Simulation summary

In the lab, NiMnF6 (R-3) shows a Curie-Weiss temperature of 44 K (LiSbF6 type). NiMnF₆ (space group R3̄) (transition: Curie) was studied in r²SCAN+U fit to orders, where its mean-field Curie temperature from energy mapping equals 63 K, its Curie-Weiss temperature from energy mapping equals 60 K, its magnon bandwidth W from a fit to the energies of magnetic configurations equals 27 meV and its spin-wave stiffness constant from a fit to the energies of magnetic configurations equals 26 meV Å².
Within r²SCAN+U fit to orders, MgMn₂SnO₆ (space group R3) (transition: Curie) is found to have a mean-field Curie temperature from energy mapping of 244 K, a Curie-Weiss temperature from energy mapping of 215 K, a magnon bandwidth W from a fit to the energies of magnetic configurations of 67 meV and a spin-wave stiffness constant from a fit to the energies of magnetic configurations of 74 meV Å².